DFT results

* sapphire (Al2O3), fluorine replacing oxygen neighboring the hydrogen interstitial, charge -2, atom: F with 2 Al at 1.71 to 1.83 Å and 1 O at 2.22 Å, part of the defect: r2SCAN (remark: leaves out electrons in basins with no nucleus) Bader charge of F (ground state) -0.94 e
* MgO, phosphorus replacing magnesium, charge +1, no free-carrier scattering: HSE06 (partly with r²SCAN force constants) + T-matrix and Boltzmann transport (remark: the same calculation in r2SCAN missed its lab check on dopants that give free carriers; the defect's scattering is probably a little low) threshold defect concentration (lowering the lattice thermal conductivity at 300 K by 10%) 2.6e+19 cm⁻³, threshold defect concentration (lowering the lattice thermal conductivity at 300 K by 50%) 4.2e+20 cm⁻³
* a-SiO2 (4.1 OH/nm²), dicarbonyl(cyclopentadienyl)(ethyl)ruthenium adsorbed, 1.45 nm² cell: transition-state theory on rev-vdW-DF2//r²SCAN+rVV10 (remark: not checked against measurements; one patch of a glass that a learned potential made; the slab has a lower form) Arrhenius activation energy of molecular desorption (250 °C) 0.85 eV, log10 of the rate constant of molecular desorption in s⁻¹ (150 °C) 9.1, log10 of the rate constant of molecular desorption in s⁻¹ (250 °C) 11.1, log10 of the rate constant of molecular desorption in s⁻¹ (350 °C) 12.4
* bare CoSi2(111) slab whose topmost trilayer is Si–Co–Si, Si atom (bonded to O and 3 C) of intact adsorbed SiMe3(OH), coverage 0.91 per nm²: r²SCAN on r²SCAN+rVV10 geometries Bader charge of Si (ground state) 2.87 e
* SiH4 on the (0001) face of β-Si3N4 with surface densities of 6.0 nm⁻² Cl and 6.0 nm⁻² NH, coverage 0.67 per nm², intact: r²SCAN+rVV10 net Bader charge on the adsorbate 0.01 e, vacuum level shift on adsorption -0.01 eV
* unsupported (210) nanosheet comprising 8 cationic layers of antipolar Pbca-Hf0.5Zr0.5O2, indexed on a 10.0 × 5.2 × 5.1 Å cell, Hf and Zr in alternate planes, bare: r²SCAN+rVV10 (remark: not checked against measurements) surface stress along the cell's 5.06 Å edge (positive if tensile) -2.78 N/m, surface stress perpendicular to the cell's 5.06 Å edge (positive if tensile) 0.69 N/m, magnitude of the shear surface stress along the cell's 5.06 Å edge 0.00 N/m
* a-Ta2O5 (4.7 OH/nm²), trimethoxy(propyl)silane adsorbed, 1.27 nm² cell: transition-state theory on optB88-vdW//r²SCAN+rVV10 (remark: not checked against measurements; one patch of a glass that a learned potential made; the slab has a lower form) Arrhenius activation energy of molecular desorption (250 °C) 1.60 eV, log10 of the rate constant of molecular desorption in s⁻¹ (150 °C) 2.6, log10 of the rate constant of molecular desorption in s⁻¹ (250 °C) 6.2, log10 of the rate constant of molecular desorption in s⁻¹ (350 °C) 8.7, log10 of the rate constant of molecular desorption in s⁻¹ (450 °C) 10.4
* initially unmodified, bare monoclinic ZrO2(-111) in which 5.3 O per square nanometre have each given way to 2 Br, 1.33 nm² cell: RPBE//r²SCAN+rVV10 (remark: a rebuilt layer, which a real surface needn't reach) shift of the vacuum level from the unmodified surface (against the potential deep in the slab) 1.87 eV
* loss of neutral SiH3O from InCl2(OSiH3)⁻ to form InCl2⁻ in the gas phase: ωB97M-V//ωB97X-D3(BJ) (remark: not checked against measurements) dissociation energy at 0 K 2.73 eV
* t-phase ZrO2 (P42/nmc) with 6.25% Y (cation-site basis) and 1.56% compensating O vacancies (O-site basis), clamped to the polar phase's (111) plane at +3% biaxial strain, in its own lowest orientation, one quasi-random Zr30Y2O63 cell: PBEsol (remark: the same calculation in r2SCAN+rVV10 missed its lab check; the tetragonal cell is distorted, and is tetragonal only on average) mean static permittivity (at fixed strain) 48.8, static permittivity normal to the film (at fixed strain, with its fourfold axis at about 55° to the film's normal) 28.5, lowest principal static permittivity (at fixed strain) 22.0, middle principal static permittivity (at fixed strain) 41.9, highest principal static permittivity (at fixed strain) 82.5
* gaseous Mo(EtCp)(CO), name: carbonyl(ethylcyclopentadienyl)molybdenum: ωB97M-V//ωB97X-D3(BJ) (remark: not checked against measurements; a ground state's spin is unsure) adiabatic electron affinity 0.66 eV, anion vertical detachment energy 0.76 eV
* gas-phase DEA reaction GaFCl + e⁻ → GaCl⁻ + F: PBE0-D3(BJ)//ωB97X-D3(BJ) (remark: not checked against measurements) thermochemical threshold energy at 0 K 2.78 eV
* fivefold-coordinated site on ScF3(100), reaction Sc(py)* + 3 F* → Sc vacancy + ScF3(py)(g) (py = pyridine) at a top Sc atom (originally bonded to 5 F), 1.62 nm² cell: HSE06-D3(BJ)//r²SCAN+rVV10 (remark: not checked against measurements; the vacancy's form may be peculiar to r2SCAN+rVV10) desorption energy of the etch product 6.05 eV
* H* on Mo(110) with 1.7 pre-adsorbed C6H6* per nm², 1.75 nm² cell: rev-vdW-DF2 (remark: this method missed its lab check on clean surfaces) formation energy (against H2(g)) -0.72 eV
* antiparallel bilayer PtSe2 with AbC AcB stacking, sites lettered from the bottom, anions in capitals, in an applied vertical field D/ε0, positive upward, atoms held fixed: rev-vdW-DF2 (remark: not checked against measurements) out-of-plane electronic polarizability per area over ε0 (slope of the potential step against the field) 10.16 Å
* the gas-phase reaction [Y(NEtMe)3]2 → 2 Y(NEtMe)3: ωB97M(2)//PBE0-D3(BJ) (remark: not checked against measurements) dissociation enthalpy at 298 K 246.4 kJ/mol